Calculated properties

Crystal	Space group	Case	Method	Remark	Result
NaPt$_2$Se$_3$	P6$_3$mc, hexagonal	-	strained cells' levels (r2SCAN, without spin-orbit coupling)	-	CBM deformation potential E$_{def}$ 0.8 eV
HfSnO3	R-3	(0001) surface	r2SCAN+rVV10	-	ionisation energy 5.27 eV
NZn$_3$Zr$_3$	Fd$\bar{3}$m, cubic	(100) face	r2SCAN	-	surface formation energy 1.96 J/m^2
CuS$_4$Y$_5$	I4/m, tetragonal	temperature: 300	HSE06	without scattering by electrons; metallic, and in good metals electrons carry most of the heat; the lattice part leaves out scattering by electrons, so may be too high	κ$_L$ along the highest-κ$_L$ direction (BTE, HSE06, 300 K) 24.89 W/(m K); HSE06-BTE average κ$_{lat}$ at 300 K with no isotope scattering 23.21 W/(m K); 300 K lattice thermal conductivity (LTC) along a from the Peierls–Boltzmann equation using HSE06 21.92 W/(m K); κ$_{lat}$ along the b axis at 300 K from the phonon Boltzmann equation in HSE06 21.92 W/(m K); HSE06 κ$_{ph}$(300 K) along the crystallographic c axis from the Peierls–Boltzmann equation 24.89 W/(m K)
AlNiTh	P$\bar{6}$2m, hexagonal	-	r2SCAN	-	volume per atom 19.3 Å³ per atom
rock-salt strontium monotelluride	Fm$\bar{3}$m, cubic	-	HSE06 with spin-orbit coupling where it matters, over all directions	-	effective mass of electrons 0.35 m_e
As$_3$In$_4$Se	I$\bar{4}$2m, tetragonal	-	r2SCAN+rVV10	-	K$_0$ 50 GPa
Bi3InTe6	R3m	-	r2SCAN+rVV10	-	density ρ 7.35 g/cm3; energy relative to competing phases 11 meV atom⁻¹; cohesive energy per atom 2.83 eV per atom